[DFT (r2SCAN)] B-doped InGaZnO4 (R3m, 11.1% of Ga sites substituted, 1.4×10²¹ cm⁻³), crystal with Ga and Zn in separate layers, periodic array of neutral dopants, at the undoped r2SCAN lattice, a competing form, site symmetry m (remark: not checked against measurements): energy relative to the preferred form with site symmetry m = 0.25 eV, avg. NN bond length at the B atom = 1.779 Å, length of the shortest bond to boron = 1.506 Å, longest bond length around B = 2.736 Å, B displacement from the substitutional site = 0.48 Å